First-principles data

Crystal  Symmetry  System  Method  Frequency of the lowest Γ-point optical mode (negative values denote imaginary frequencies) [cm⁻¹]  Direction-averaged optical dielectric constant  Directionally averaged long-wavelength refractive index
Ba3 Cu2 O5 S2 Sc2  I4/mmm, #139  -1.5% uniaxial strain along [001]  DFT (r2SCAN)  43.66  5.367  2.317